Computed values

formula & case & functional & remark & log10 θ_eq of the intact molecule at 250 °C, neglecting reactions \\
\hline
bare Cu(111) & dicarbonyl(cyclopentadienyl)cobalt adsorbed on a full inhibitor layer of butanethiol (bound by BuSH → C4H9S* + ½ H2; 6.1 per nm²), 1.48 nm² cell, gas at 10 Pa & transition-state theory on rev-vdW-DF2//r2SCAN+rVV10 & not checked against measurements; with estimated vibrations & -10.7 \\
amorphous HfO2 with 6.7 OH per nm² & Hf(NO3)4 adsorbed on a full inhibitor layer of aniline (bound by aniline + OH* → C6H6N* + H2O; 4.2 per nm²), less one molecule per cell,, 1.19 nm² cell, gas at 10 Pa & transition-state theory on rev-vdW-DF2//r2SCAN+rVV10 & not checked against measurements; one patch of a glass that a learned potential made; with estimated vibrations & -8.7 \\
(101) surface of α-cristobalite SiO2 with 4.9 single Si-OH groups per nm² & (cyclopentadienyl)tris(dimethylamido)hafnium adsorbed, 1.63 nm² cell, gas at 10 Pa & transition-state theory on optB88-vdW//r2SCAN+rVV10 & not checked against measurements & -4.1 \\
clean (110) surface of tungsten & dimethylbis(methylcyclopentadienyl)hafnium adsorbed on a full inhibitor layer of aniline (bound by aniline → C6H6N* + ½ H2; 2.7 per nm²), less one molecule per cell,, 1.48 nm² cell, gas at 10 Pa & transition-state theory on optB88-vdW//r2SCAN+rVV10 & not checked against measurements; with estimated vibrations & -3.1 \\